Calculated properties

Within r²SCAN+rVV10, the reaction O-H* + Hf(OiPr)4 → O-Hf(OiPr)3* + iPrOH (Hf(OiPr)4 = tetraisopropoxohafnium) on amorphous Al2O3 with 7.2×10¹⁴ OH/cm² (simulation cell cross-section 2.22 nm²) (remark: this method missed its lab check on barriers; a lower path may exist; includes a surface proton's move; one patch of a glass that a learned potential made; the slab has a lower form) is found to have an activation barrier (from the adsorbed state) of 0.44 eV.
The reaction Ru(tmm)(CO)3 → Ru(tmm)(CO)2* + CO* (Ru(tmm)(CO)3 = tricarbonyl(trimethylenemethane)ruthenium) at a full inhibitor layer of (dimethylamino)trimethylsilane (bound by SiMe3(NMe2) → SiC3H9* + C2H6N*; 1.2 per nm²), less one molecule per cell, on W(110) with a (2×1) overlayer of 0.5 ML O in threefold hollow sites (simulation cell cross-section 1.70 nm²) was studied in optB88-vdW//r²SCAN+rVV10 (remark: not checked against measurements; other bonds change too), where its reaction energy (from the separated reactants to the adsorbed products) equals -0.42 eV.
Within r²SCAN+rVV10, the reaction [C4H9S]* + MoO2Cl2 → Cl* + [C4H9S]MoO2Cl at a full inhibitor layer of butanethiol (bound by BuSH → C4H9S* + ½ H2; 7.0 per nm²), less one molecule per cell, on bare rhodium(111) (simulation cell cross-section 0.99 nm²) (remark: not checked against measurements; from a constrained structure, not a true saddle; r2SCAN+rVV10's magnetism here may be an artefact; the reference layer relaxed to a lower form; the top may be a constrained point on the way into the layer) is found to have a transition-state energy (relative to the separated reactants) of 0.89 eV.
The reaction Ru(EtCp)2 → C14H17Ru* + H* (by C-H scission; Ru(EtCp)2 = bis(ethylcyclopentadienyl)ruthenium) at a full inhibitor layer of butyl(dimethylamino)dimethylsilane (bound by SiMe2(nBu)(NMe2) → SiC8H20N* + ½ H2; 1.9 per nm²) on bare ruthenium(0001) (simulation cell cross-section 1.57 nm²) was studied in r²SCAN+rVV10 (remark: an unconfirmed saddle; the inhibitors move aside, over an unknown barrier), where its reacting C-H distance at the transition state equals 1.52 Å, its reacting H-Ru distance at the transition state equals 1.73 Å and its reacting C-Ru distance at the transition state equals 2.19 Å.
Within transition-state theory on optB88-vdW//r²SCAN+rVV10, tetrakis(tert-butoxo)hafnium adsorbed on amorphous InGaZnO4 with 6.9×10¹⁴ OH/cm² (simulation cell cross-section 2.33 nm²) (remark: not checked against measurements; includes a rearrangement of the surface; one patch of a glass that a learned potential made; the adsorbed molecule has a nearly broken bond; the slab has a lower form) is found to have a Arrhenius activation energy of molecular desorption (250 °C) of 2.78 eV, a log10 of the rate constant of molecular desorption in s⁻¹ (150 °C) of -10.5, a log10 of the rate constant of molecular desorption in s⁻¹ (250 °C) of -4.1, a log10 of the rate constant of molecular desorption in s⁻¹ (350 °C) of 0.1 and a log10 of the rate constant of molecular desorption in s⁻¹ (450 °C) of 3.2.
Within r²SCAN+rVV10, the reaction [C6H5S]* + Mo(CO)6 → [C6H5S]Mo(CO)5* + CO at a full inhibitor layer of benzenethiol (bound by PhSH → C6H5S* + ½ H2; 2.8 per nm²), less one molecule per cell, on clean TiN (100) facet (simulation cell cross-section 1.78 nm²) (remark: not checked against measurements; its electronic state is in doubt) is found to have an activation barrier (from the adsorbed state) of 1.30 eV.
The reaction [C5H4N]* + MoCl5 → Cl* + [C5H4N]MoCl4* at a full inhibitor layer of pyridine (bound by pyridine → C5H4N* + ½ H2; 5.2 per nm²) on clean c-TaN(100), distorted (simulation cell cross-section 1.54 nm²) was studied in optB88-vdW//r²SCAN+rVV10 (remark: not checked against measurements; a structure isn't fully relaxed; from a constrained structure, not a true saddle; the ideal slab's distortion is peculiar to this cell; the reference layer relaxed to a lower form), where its transition-state energy (relative to the separated reactants) equals 2.83 eV.
Within ωB97M-V//r²SCAN+rVV10, the reaction O-H* + Hf(MeCp)2Me(OMe) → O-Hf(MeCp)2Me* + MeOH (Hf(MeCp)2Me(OMe) = methoxo(methyl)bis(methylcyclopentadienyl)hafnium) on hydroxylated α-cristobalite SiO2(101) (4.9 single silanols/nm²) (simulation cell cross-section 1.63 nm²) (remark: not checked against measurements) is found to have a reaction energy (from the separated reactants to the adsorbed products) of -1.63 eV, a reaction energy (from the separated reactants to the separated products) of -0.90 eV and a desorption energy of the gaseous product of 0.73 eV.
Within transition-state theory on optB88-vdW//r²SCAN+rVV10, the reaction Ge-H* + MoF6 → Ge-MoF5* + HF on H/Ge(100)-(2×1) at one H per dimer atom (1.28 nm² slab cell, gas phase at 10 Pa) (remark: r2SCAN+rVV10 missed its lab check on sticking probabilities; an electron probably moves on adsorption; the path was followed in a higher electronic state; with estimated vibrations) is found to have a log10 of the net rate per site in s⁻¹, ignoring competing reactions (150 °C) of -9.1, a log10 of the net rate per site in s⁻¹, ignoring competing reactions (250 °C) of -7.3, a log10 of the net rate per site in s⁻¹, ignoring competing reactions (350 °C) of -6.1 and a log10 of the net rate per site in s⁻¹, ignoring competing reactions (450 °C) of -5.2.
The reaction TiBr4 → TiBr3* + Br* at a full inhibitor layer of aniline (bound by aniline → C6H6N* + ½ H2; 5.4 per nm²), less one molecule per cell, on bare copper(111) (1.48 nm² slab cell, gas phase at 10 Pa) was studied in transition-state theory on r²SCAN+rVV10 (remark: not checked against measurements; an inhibitor lifts off the surface, over an unknown barrier; from a constrained structure, not a true saddle; includes a rearrangement of the surface; the inhibitors move aside, over an unknown barrier; the product can fall back, so it assumes a further step that takes 1 s; the top may be a constrained point on the way into the layer; with estimated vibrations), where its log10 of the net rate per site in s⁻¹, ignoring competing reactions (250 °C) equals -10.6, its log10 of the net rate per site in s⁻¹, ignoring competing reactions (400 °C) equals -11.0 and its log10 of the net rate per site in s⁻¹, ignoring competing reactions (550 °C) equals -11.2.
Within transition-state theory on rev-vdW-DF2//r²SCAN+rVV10, the reaction Ru(dmbd)(CO)3 → Ru(dmbd)(CO)2* + CO (Ru(dmbd)(CO)3 = tricarbonyl(2,3-dimethylbutadiene)ruthenium) on rutile SnO2(110) with 4.7 nm⁻² terminal OH and 4.7 nm⁻² bridging OH (1.29 nm² slab cell, gas phase at 10 Pa) (remark: this method missed its lab check on sticking probabilities; sensitive to the slab's thickness) is found to have a log10 of the net rate per site in s⁻¹, ignoring competing reactions (150 °C) of -10.8, a log10 of the net rate per site in s⁻¹, ignoring competing reactions (250 °C) of -8.7, a log10 of the net rate per site in s⁻¹, ignoring competing reactions (350 °C) of -7.4 and a log10 of the net rate per site in s⁻¹, ignoring competing reactions (450 °C) of -6.4.
Within transition-state theory on HSE06-D3(BJ)//r²SCAN+rVV10, the reaction Hf(NEtMe)4 → HfC12H32N4(H)* (in which the surface's O-H bond parts, with what it took from the surface in brackets; Hf(NEtMe)4 = tetrakis(ethylmethylamido)hafnium) at a full inhibitor layer of butylphosphonic acid (bound by BuPO3H2 + OH* → PC4H10O3* + H2O; 3.3 per nm²), less one molecule per cell, on amorphous HfO2 with 6.7×10¹⁴ OH/cm² (1.19 nm² slab cell, gas phase at 10 Pa) (remark: not checked against measurements; from a constrained structure, not a true saddle; one patch of a glass that a learned potential made; with estimated vibrations) is found to have a log10 of the reverse rate constant in s⁻¹ (250 °C) of 6.8.
Within HSE06-D3(BJ)//r²SCAN+rVV10, the reaction N-H* + RuCp2 → N-Ru(C5H5)* + CpH (RuCp2 = bis(cyclopentadienyl)ruthenium) on Si(100)(2×1) saturated with one NH2/H pair per dimer (all NH2 on one side of the row) (simulation cell cross-section 1.18 nm²) (remark: not checked against measurements) is found to have a reaction energy (from the separated reactants to the adsorbed products) of 1.20 eV, a reaction energy (from the separated reactants to the separated products) of 2.55 eV, a reaction energy (from the separated reactants to the separated products, with the surface annealed) of 1.65 eV and a desorption energy of the gaseous product of 1.35 eV.
Within transition-state theory on r²SCAN+rVV10 (no better than guessing on published processes), the initial uptake of dimethylbis(methylcyclopentadienyl)hafnium with no inhibitor on bare Cu(111) surface versus the β-Si3N4(0001) surface with 6.0 OH per nm² and 6.0 NH per nm² (10 Pa precursor partial pressure) (remark: this method missed its lab check on sticking probabilities; first steps on ideal surfaces, not a film's selectivity; the limits are for a further step that takes 1 s or no time; the slab has a lower form; this approach missed its lab check on selectivity; uptake on Cu(111) may be too high) is found to have a lower limit of log10 of the uptake rate on Cu(111) over that on hydroxylated Si3N4 (150 °C) of -2.0, a lower limit of log10 of the uptake rate on Cu(111) over that on hydroxylated Si3N4 (250 °C) of -1.4, a lower limit of log10 of the uptake rate on Cu(111) over that on hydroxylated Si3N4 (350 °C) of -1.0, a upper limit of log10 of the uptake rate on Cu(111) over that on hydroxylated Si3N4 (150 °C) of 2.6, a upper limit of log10 of the uptake rate on Cu(111) over that on hydroxylated Si3N4 (250 °C) of 1.1 and a upper limit of log10 of the uptake rate on Cu(111) over that on hydroxylated Si3N4 (350 °C) of 0.8.
Within transition-state theory on HSE06-D3(BJ)//r²SCAN+rVV10, the reaction O-H* + Ru(PhEt)(Et-chd) → O-Ru(Et-chd)(PhEt·H)* (Ru(PhEt)(Et-chd) = (1-ethyl-1,4-cyclohexadiene)(ethylbenzene)ruthenium) on model native oxide of Mo: a-MoO3, 4.1 OH nm⁻² (1.46 nm² slab cell, gas phase at 10 Pa) (remark: r2SCAN+rVV10 missed its lab check on sticking probabilities; a higher saddle may lie on the way; a lower path may exist; one patch of a glass that a learned potential made; with estimated vibrations) is found to have a log10 of the rate constant of the reaction from the adsorbed state in s⁻¹ (250 °C) of -0.9.
Within transition-state theory on rev-vdW-DF2//r²SCAN+rVV10, H2 adsorbed on Mo(C6H6)2-dosed a-Ta2O5, 4.7 OH/nm², i.e. O-H* + Mo(C6H6)2 → O-Mo(C6H6)(C6H6·H)* (simulation cell cross-section 1.27 nm²) (remark: not checked against measurements; one patch of a glass that a learned potential made; the slab has a lower form) is found to have a log10 of the rate constant of molecular desorption in s⁻¹ (150 °C) of 12.7, a log10 of the rate constant of molecular desorption in s⁻¹ (250 °C) of 12.7, a log10 of the rate constant of molecular desorption in s⁻¹ (350 °C) of 12.7 and a log10 of the rate constant of molecular desorption in s⁻¹ (450 °C) of 12.6.